{"formula": "4H-SiC(0001), with one H on each top Si atom", "case": "etch step (*C)3SiH + HF(g) → (*C)2SiHF + *CH (HF breaking the Si-C back bond), 0.98 nm² cell", "xc": "transition-state theory on HSE06-D3(BJ)//r²SCAN+rVV10", "remark": "r2SCAN+rVV10 missed its lab check on barriers; on the hexagonally stacked one of this polytype's two terraces", "log10 of the rate of crossing the barrier in s⁻¹ (from the gas at 1 Torr, per free site, 25 °C)": -34.4, "log10 of the rate of crossing the barrier in s⁻¹ (from the gas at 1 Torr, per free site, 250 °C)": -18.5, "log10 of the rate of crossing the barrier in s⁻¹ (from the gas at 1 Torr, per free site, 600 °C)": -9.9, "log10 of the rate constant of crossing the barrier in s⁻¹ (from the adsorbed state, 25 °C)": -28.6}
{"formula": "clean Ge(001)-2x1", "case": "reaction GeH4(g) → GeH3* + H* (dissociative adsorption) at the two atoms of one dimer (bare Ge and bare Ge), 2.56 nm² slab cell", "xc": "transition-state theory on RPBE//r²SCAN+rVV10", "remark": "r2SCAN+rVV10 missed its lab check on barriers", "log10 of the rate of crossing the barrier in s⁻¹ (from the gas at 1 Torr, per free site, 300 °C)": -3.7, "log10 of the rate of crossing the barrier in s⁻¹ (from the gas at 1 Torr, per free site, 400 °C)": -2.7, "log10 of the rate of crossing the barrier in s⁻¹ (from the gas at 1 Torr, per free site, 500 °C)": -1.9}
{"formula": "α-cristobalite SiO₂(101) slab terminated with F at an areal density of 4.9 nm⁻²", "case": "etch step (*O)2SiF2 + HCl(g) → (*O)SiClF2 + *OH (HCl breaking the Si-O back bond; once the site has reacted with 1 HF), periodic slab with a lateral area of 1.63 nm²", "xc": "transition-state theory on HSE06-D3(BJ)//r²SCAN+rVV10", "remark": "r2SCAN+rVV10 missed its lab check on barriers", "log10 of the rate of crossing the barrier in s⁻¹ (from the gas at 1 Torr, per free site, 25 °C)": -19.1, "log10 of the rate of crossing the barrier in s⁻¹ (from the gas at 1 Torr, per free site, 250 °C)": -9.9, "log10 of the rate of crossing the barrier in s⁻¹ (from the gas at 1 Torr, per free site, 600 °C)": -5.0, "log10 of the rate constant of crossing the barrier in s⁻¹ (from the adsorbed state, 25 °C)": -13.4, "log10 of the rate constant of crossing the barrier in s⁻¹ (from the adsorbed state, 250 °C)": -3.2}
{"formula": "β-Si₃N₄ (0001) slab with 6.0 surface NH₂ and 6.0 surface NH per square nanometer", "case": "etch step (*N)2SiF2 + H(g) → (*N)SiHF2 + *N• (H• breaking the Si-N back bond, from the Si side; once the site has reacted with 1 HF; the site also has a dative bond to *NH2), lateral cell area of 1.50 nm²", "xc": "transition-state theory on RPBE//r²SCAN+rVV10", "remark": "r2SCAN+rVV10 missed its lab check on barriers; a lower path may exist; semilocal DFT tends to lower or remove radicals' barriers", "log10 of the rate of crossing the barrier in s⁻¹ (from the gas at 1 Torr, per free site, 25 °C)": -2.0, "log10 of the rate of crossing the barrier in s⁻¹ (from the gas at 1 Torr, per free site, 250 °C)": 0.8, "log10 of the rate of crossing the barrier in s⁻¹ (from the gas at 1 Torr, per free site, 600 °C)": 2.3}
{"formula": "mono-H-terminated Si(100)-(2×1) (one H bonded to each dimer atom)", "case": "etch step (*Si)2SiF2 + HF(g) → (*Si)SiF3 + *SiH (HF breaking the Si-Si back bond; once the site has reacted with 1 HF), lateral cell area of 1.18 nm²", "xc": "transition-state theory on ωB97M-V//r²SCAN+rVV10 with a CCSD(T) cluster correction", "remark": "r2SCAN+rVV10 missed its lab check on barriers", "log10 of the rate of crossing the barrier in s⁻¹ (from the gas at 1 Torr, per free site, 25 °C)": -22.7, "log10 of the rate of crossing the barrier in s⁻¹ (from the gas at 1 Torr, per free site, 250 °C)": -11.7, "log10 of the rate of crossing the barrier in s⁻¹ (from the gas at 1 Torr, per free site, 600 °C)": -5.8, "log10 of the rate constant of crossing the barrier in s⁻¹ (from the adsorbed state, 25 °C)": -17.2, "log10 of the rate constant of crossing the barrier in s⁻¹ (from the adsorbed state, 250 °C)": -4.7}
{"formula": "clean 2-layer Ge/Si(001)-2×1", "case": "reaction Ge2H6(g) → GeH3* + GeH3* (dissociative adsorption; the two halves go to facing atoms of two dimer rows) at whichever two nearby dimer atoms give the lowest path (bare Ge and bare Ge), 2.36 nm² slab cell", "xc": "transition-state theory on rev-vdW-DF2//r²SCAN+rVV10", "remark": "r2SCAN+rVV10 missed its lab check on barriers", "log10 of the rate of crossing the barrier in s⁻¹ (from the gas at 1 Torr, per free site, 400 °C)": -0.4, "log10 of the rate of crossing the barrier in s⁻¹ (from the gas at 1 Torr, per free site, 600 °C)": 0.1, "log10 of the rate of crossing the barrier in s⁻¹ (from the gas at 1 Torr, per free site, 800 °C)": 0.4, "log10 of the rate of crossing the barrier in s⁻¹ (from the gas at 1 Torr, per free site, 1000 °C)": 0.7, "log10 of the rate constant of crossing the barrier in s⁻¹ (from the adsorbed state, 400 °C)": 7.0, "log10 of the rate constant of crossing the barrier in s⁻¹ (from the adsorbed state, 600 °C)": 8.2}
{"formula": "NH₂/H-terminated AlN(10-10), with one NH₂ per surface Al and one H per surface N", "case": "reaction N-H* + AlMe2Cl → N-AlMeCl* + CH4 (first ligand exchange), 0.93 nm² slab cell", "xc": "transition-state theory on HSE06-D3(BJ)//r²SCAN+rVV10", "remark": "r2SCAN+rVV10 missed its lab check on barriers", "log10 of the rate of crossing the barrier in s⁻¹ (from the gas at 1 Torr, per free site, 400 °C)": 3.6, "log10 of the rate constant of crossing the barrier in s⁻¹ (from the adsorbed state, 100 °C)": -3.7, "log10 of the rate constant of crossing the barrier in s⁻¹ (from the adsorbed state, 200 °C)": -0.2, "log10 of the rate constant of crossing the barrier in s⁻¹ (from the adsorbed state, 300 °C)": 2.1, "log10 of the rate constant of crossing the barrier in s⁻¹ (from the adsorbed state, 400 °C)": 3.7}